DFT results

amorphous Ga-Zn-O with Ga:Zn = 5:1, Zn atom (bonded to 4 O; 3.89 Å from the defect) at an O vacancy holding one H (charge -1; as H on metal; the missing O was bonded to 2 Ga and 1 Zn; nearest metals Ga at 1.4 Å, Ga at 1.8 Å, Zn at 2.8 Å, Ga at 3.2 Å and Ga at 3.3 Å) / DFT (r2SCAN) (remark: such values missed their lab check; a learned potential made the glass; metals trap two of the electrons) / zinc-67 quadrupolar coupling C_Q: 39.8 MHz / quadrupole asymmetry parameter η: 0.38
ZB gallium monoarsenide, manganese incorporated on the gallium sublattice (Mn(Ga)), charge -1, spin 5/2, about Td symmetry, nucleus: Mn with 4 As at 2.51 Å, part of the defect and with the most spin / r2SCAN on HSE06 geometries (remark: transition-metal guests' couplings missed their lab check; the orbital term is left out, and may be large) / A_iso(⁵⁵Mn): -20.7 MHz / ⁵⁵Mn dipolar HFC constant (A∥ − A_iso)/2: 0.00 MHz
attack of HF in water that breaks the Si-Si bond of Si(OH)3-Si(GeH3)3 (a model cluster for SiGe), 3 extra explicit H2O, [etchant] = 1 M, associative pathway / PBE0-D3(BJ)/SMD//B3LYP-D4 (remark: this method missed its lab check) / free energy of activation ΔG_act (25 °C, max. rise from reactants or any prior minimum): 57.9 kJ/mol / log₁₀(k_TST/s⁻¹) per bond (25 °C, [etchant] = 1 M): 2.6
amorphous In-Ga-O with In:Ga = 2:1, O atom (bonded to 1 In and 2 Ga; 2.86 Å from the defect) at an O vacancy holding one H (charge +1; as H on metal; the missing O was bonded to 2 In and 1 Ga; nearest metals Ga at 1.9 Å, In at 2.1 Å, In at 2.7 Å, In at 3.3 Å and In at 3.5 Å) / DFT (r2SCAN) (remark: not checked against measurements; a learned potential made the glass; without the cell's charged background, about 0.2 eV higher per unit of positive charge; with the core hole its sign may differ) / O 1s binding energy shift in the initial-state approximation, relative to the O mean in the pristine film: -0.20 eV / ΔEB(O 1s, initial state) with respect to the same site in the defect-free cell: 0.18 eV
V_O defect in the interface region of a-Hf0.5Zr0.5O2 on a-SiO2, 2.7 Å into the amorphous Hf0.5Zr0.5O2 from interface 1, total charge +1, reaction: H in the O vacancy → the vacancy + H on a nearby anion / DFT (r2SCAN) (remark: one path at one site in one model; not checked against measurements) / forward activation energy: 3.10 eV / reverse barrier: 0.29 eV / reaction energy: 2.81 eV
Pd_4 cluster on a 1T-SnS2 monolayer, lowest-energy isomer identified, without surface reaction / r2SCAN+rVV10 (remark: this method missed its lab check; rests on an intact structure that is metastable against reacting with the surface; the flat form isn't level) / energy gain per atom on clustering of isolated adatoms (positive if clustering is favorable): -0.27 eV / E_detach (one atom to an isolated adatom): -0.18 eV / energy released per atom on forming the adsorbed cluster from free gas-phase atoms (positive if exothermic): 3.32 eV / E_2 + E_2 − EN (adsorbed clusters, N the total number of atoms): 0.18 eV
Si–N bond scission by NH4⁺/HF2⁻ in water for the Si(NHSiH3)2(NH2)-NH2 cluster model of silicon nitride, 1 M pre-complexed etchant, +3 explicit H2O, associative route / ωB97M-V/SMD//B3LYP-D4 (remark: this method missed its lab check) / ΔGRC relative to isolated reactants (T = 25 °C): 15.6 kJ/mol / first transition-state free energy referenced to the reactants at infinite separation (silicon–fluorine bond formation, 25 °C): 22.8 kJ/mol / G_rel of the intermediate (adduct, 25 °C, separated reactants as reference): -33.9 kJ/mol / ΔG of TS2 vs. separated reactants (Si–N cleavage, 25 °C): -13.0 kJ/mol / free energy of the product complex with respect to the isolated reactants at 25 °C: -74.5 kJ/mol
monoclinic HfO2(001) fluorinated with 7.6 bridging F per nm², then with O replaced by 2 F at a density of 5.7 per nm², recoil ejection of F from the surface, F bonded to 3 Hf atoms of the slab and 2.37 Å lower than the highest atom, initial velocity along the outward normal, 1.06 nm² supercell, T = 0 K / DFT (r2SCAN) (remark: not checked against measurements) / neutral F removal energy at frozen geometry: 7.38 eV
tetragonal (P42/nmc) HfO2 with V on 12.5% of the cation sites and N on 6.25% of the anion sites, stress-free, one quasi-random Hf28V4O60N4 cell / r2SCAN+rVV10 (remark: the tetragonal cell is distorted, and is tetragonal only on average) / mean Bader charge on O atoms: -1.34 e
titanium(III) nitride (Fm-3m), close-packed ledge of type B (triangular microfacet) on the (111) surface, Ti-terminated,, unreconstructed, step height one layer, (331) vicinal with 6.0 Å terraces, most stable edge termination (PBEsol, chemical potentials midway between pure-element limits), minimum-coordination atom Ti with 3 neighbours, 0.67 extra N atoms per period beyond the crystal and its terraces / RPBE on rescaled PBEsol geometries (remark: such dipoles came out smaller than the few measured ones) / step dipole per period along the edge (positive values lower the work function): 0.433 D
ALD surface step Ru(CH3C(CH)C(CH2)CH3)* → Ru* + CH3C(CH)C(CH2)CH3* on the Al/Ru-terminated RuAl(110) slab / harmonic transition-state theory on rev-vdW-DF2 (remark: this method missed its lab check on barriers) / log10 k_fwd (s⁻¹) at 200 °C: 4.7 / log10 k_fwd (s⁻¹) at 300 °C: 6.1 / log10 k_fwd (s⁻¹) at 400 °C: 7.1 / common logarithm of the rate constant of the back reaction in s⁻¹ per site, at 300 °C and unit coverages: 7.9
0.5 ML O/W(110) in the (2×1) phase with O in threefold hollows, reaction H2O → OH* + H* (dissociative adsorption), surface cell area 1.13 nm² / rev-vdW-DF2//r2SCAN+rVV10 (remark: r2SCAN+rVV10 missed its lab check on barriers) / activation barrier from the adsorbed state: 0.38 eV / transition-state energy relative to the separated reactants: -0.24 eV / reverse barrier: 0.16 eV
Si(100)-(2×1) surface made up of H–Si–Si–OH dimers with all OH groups on one side of the row, band of the Si-H stretch of SiH bonded to three Si (2 modes per cell) at the reacting site after the step O-H* + O-MoO2Cl* → (O)2MoO2* + HCl (earlier: MoO2Cl2 binds at O-H and loses Cl as HCl), 1.2 nm² supercell / DFT-PBEsol (remark: not checked against measurements; the product may have lower forms) / absolute IR intensity A per cell (E-field perpendicular to the surface): 16 km/mol
surface reaction cyclo[CH(SiCl)CHCHCHCH](ads) → cyclo[CH(Si)CHCHCHCH](ads) + Cl(ads) on ScSi(010) with Sc/Si termination (cell with c < a < b) / rev-vdW-DF2 (remark: this method missed its lab check) / energy barrier for the surface reaction from the adsorbed initial state: 0.02 eV
4H-SiC (P63mc), Ti on Si's site next to interstitial N, 4H polytype, charge -1, on the Si site with 4 C at 1.88 to 1.89 Å and the C site with 4 Si at 1.88 to 1.90 Å, atom: C with 1 N at 1.38 Å, 2 Si at 1.79 Å and 1 Ti at 2.06 Å, 1.4 Å from the defect / HSE06 ΔSCF on r2SCAN geometries (remark: such values missed their lab check) / C 1s XPS chemical shift vs. the equivalent site in the defect-free crystal: -0.97 eV / C 1s core-level shift with respect to the site-averaged pristine bulk value: -0.99 eV
clean Ta(110) surface, reacted Si2H6 (split into H2Si2 (on Ta) and 4 × H (on Ta)), surface coverage 0.81 nm⁻² / r2SCAN on r2SCAN+rVV10 geometries (remark: other products may be lower) / adsorbate-modified work function: 4.76 eV